DFT results

Mo5IrAl2 (space group P-4m2) by SevenNet-0 (machine-learned potential) => elastic constant C44 50.85 GPa, Poisson's ratio (Hill average) 0.364, longitudinal speed of sound in a polycrystal 5.985 km/s, transverse speed of sound in a polycrystal 2.764 km/s, elastic Debye temperature 374.0 K
YRhInAl4 (space group P4/mmm, tetragonal) by SevenNet-l3i5 (machine-learned potential) => elastic constant C44 42.79 GPa, Poisson's ratio (Hill average) 0.319, longitudinal speed of sound in a polycrystal 5.332 km/s, transverse speed of sound in a polycrystal 2.746 km/s, elastic Debye temperature 342.4 K
Ga5N2P3 (space group R3m, rhombohedral) by PET-MAD-S 1.6 (machine-learned potential) => elastic constant C44 57.23 GPa, Poisson's ratio (Hill average) 0.257, Vickers hardness (empirical estimate) 9.491 GPa, longitudinal speed of sound in a polycrystal 6.367 km/s, transverse speed of sound in a polycrystal 3.643 km/s, elastic Debye temperature 473.7 K
HfZr2S2Se4 (space group P3m1, trigonal) by PET-OMAD-S+D3(BJ) (machine-learned potential) => elastic constant C44 23.36 GPa, Poisson's ratio (Hill average) 0.215